First-principles data

Formula & Space group & Method & Result \\
\hline
PdSc2NpO8 & Cmmm & r²SCAN shifted to the HSE06 gap & a-axis refractive index at 589 nm 2.60; index of refraction for b-polarized light (589 nm) 2.32; c-axis refractive index at 589 nm 2.72 \\
Sr2CePuO6 & P21/c, #14 & r²SCAN shifted to the HSE06 gap & index of refraction for b-polarized light (589 nm) 2.09; RI at 589 nm (almost normal to the bc plane) 2.09; refractive index n for 589 nm light polarised at 6° to the c axis 2.12 \\
Cu2GaAlTe4 & I-4 & r²SCAN+rVV10 shifted to the HSE06 gap & index of refraction at 589 nm for light polarized perpendicular to the c-axis 3.62; c-axis refractive index at 589 nm 3.66 \\
CsIn2Cl3 & Pmc21, #26 & r²SCAN+rVV10 shifted to the HSE06 gap & a-axis refractive index at 589 nm 2.47; index of refraction for b-polarized light (589 nm) 2.41; c-axis refractive index at 589 nm 2.18 \\
Tl3AgMg2F9 & C2/m, #12 & r²SCAN shifted to the HSE06 gap & c-axis refractive index at 589 nm 1.81; index of refraction for b-polarized light (589 nm) 1.83; a-axis refractive index at 589 nm 1.84 \\
RbVH2Cl8 & P-1 & r²SCAN+rVV10 shifted to the HSE06 gap & n(589 nm, E ⊥ ab) 2.67; index of refraction at 16° to the b-axis for a wavelength of 589 nm 3.28; 589 nm refractive index along an indicatrix axis inclined at 8° to a 3.47 \\
Ca3Hf2ZrN6 & C2/m & r²SCAN shifted to the HSE06 gap & n(589 nm, E ⊥ ab) 3.04; a-axis refractive index at 589 nm 3.22; index of refraction for b-polarized light (589 nm) 3.22 \\
Li4PtTiO6 & C2, #5 & r²SCAN shifted to the HSE06 gap & n(589 nm, E ⊥ ab) 2.13; index of refraction for b-polarized light (589 nm) 2.29; a-axis refractive index at 589 nm 2.30 \\
Tl2AgICl6 & C2/m, #12 & r²SCAN+rVV10 shifted to the HSE06 gap & refractive index n for 589 nm light polarised almost normal to the a–b plane 1.98; 589 nm refractive index along an indicatrix axis inclined at 5° to a 3.56; index of refraction for b-polarized light (589 nm) 4.62 \\
CeScCl5 & P21/m, #11 & r²SCAN+U shifted to the HSE06 gap & index of refraction for b-polarized light (589 nm) 0.31; 589 nm refractive index along an indicatrix axis inclined at 36° to a 1.54; refractive index n for 589 nm light polarised at 37° to the c axis 2.07 \\
Tb2TeS2 & Immm & r²SCAN+rVV10 shifted to the HSE06 gap & a-axis refractive index at 589 nm 2.95; index of refraction for b-polarized light (589 nm) 2.53; c-axis refractive index at 589 nm 2.76 \\
Rb3ThCl7 & Cm & r²SCAN+rVV10 shifted to the HSE06 gap & 589 nm refractive index along an indicatrix axis inclined at 9° to a 1.63; refractive index n for 589 nm light polarised almost normal to the a–b plane 1.64; index of refraction for b-polarized light (589 nm) 1.65 \\